DFT results

| Formula | System | Functional | Remark | Strain energy relative to the stress-free cell [meV per formula unit] | Mean in-plane stress (positive if tensile) [GPa] |
|---|---|---|---|---|---|
| perovskite modification of LaLuO3 | (001) layer biaxially strained by -1%, P21/m space group | r2SCAN+rVV10 | not checked against measurements | 13.3 | -2.9 |